First-principles data

[DFT-r2SCAN] orthorhombic BaRhPdAl5 (Imm2): Drude plasma energy ħΩ_p = 4.64 eV, r.m.s. Fermi speed = 6.63 ×10⁵ m/s, ρλ = 15.8 ×10⁻¹⁶ Ω m², plasma frequency along the direction where it is lowest = 3.40 eV, maximum plasma frequency = 5.65 eV, electrical resistivity times electron mean free path (ρ·λ) for transport along the best axis = 11.0 ×10⁻¹⁶ Ω m²
[DFT-r2SCAN] cubic Sr3Ca (Pm-3m): principal component of the electric field gradient at the strontium site = 0.42 ×10²¹ V/m², Sr-site field-gradient asymmetry parameter = 0.00, Sr quadrupolar coupling constant CQ (absolute value) = 3.10 MHz, max. NQR freq. (Sr) = 0.516 MHz, principal component of the electric field gradient at the calcium site = 0.00 ×10²¹ V/m²
[DFT-r2SCAN] rhombohedral Ca3Pt7Au2 (R-3m): interband contribution to ε2 at 3 eV = 11, interband contribution to ε2 at 5 eV = 5.6
[DFT-HSE06] monoclinic AgTeAt (C2/m): calculated energy band gap = 0.8 eV
[DFT-r2SCAN] NaMg3AlMo5O20 (P-1): principal component of the electric field gradient at the sodium site = 1.08 ×10²¹ V/m², Na-site field-gradient asymmetry parameter = 0.46, Na quadrupolar coupling constant CQ (absolute value) = 2.72 MHz, max. NQR freq. (Na) = 1.41 MHz, principal component of the electric field gradient at the aluminum site = -1.27 ×10²¹ V/m², Al-site field-gradient asymmetry parameter = 0.73
[DFT-r2SCAN] monoclinic MgAu5 (C2/m): L* = 85, CIELAB a* = 6, CIELAB b* (+ yellow, − blue) = 18, chroma in the CIE L*a*b* colour space = 19
[r²SCAN+U+rVV10] Fe2SnI8 (C2/m): ΔHf = -0.3 eV per atom
[r²SCAN+U] tetragonal LiCeF4 (I41/a): nearest-neighbour Li–F distance = 1.89 Å, nearest-neighbour Ce–F distance = 2.37 Å